Calculations on the (001) surface plane of HfCoGe (Pnma, orthorhombic) (10.7 Å film) with DFT (r2SCAN) yield a mean distance to the nearest neighbour of 2.472 Å, a distance between the film's outermost nuclei of 9.402 Å and a shortest distance between two atoms of 2.314 Å.

Calculations on a film with its surfaces parallel to the (110) planes of K2NiO2 (about 11 Å thick, with Fe for the outermost Ni) with DFT (PBEsol) yield a mean distance to the nearest neighbour of 2.087 Å, a height between the outermost atoms of 8.980 Å and a distance from a replaced site to the nearest atom of the rest of the film of 1.732 Å.

With DFT (r2SCAN), we obtain for the (11-20) surface plane of ScVB4 (P6/mmm, hexagonal) (7.6 Å film) a mean distance to the nearest neighbour of 1.951 Å, a distance between the film's outermost nuclei of 6.471 Å and a shortest distance between two atoms of 1.703 Å.

Calculations on the (100) surface plane of Co3Pt4Ni (I4/mmm, tetragonal) (9.4 Å film) with DFT (r2SCAN) yield a mean distance to the nearest neighbour of 2.600 Å, a distance between the film's outermost nuclei of 7.622 Å and a shortest distance between two atoms of 2.544 Å.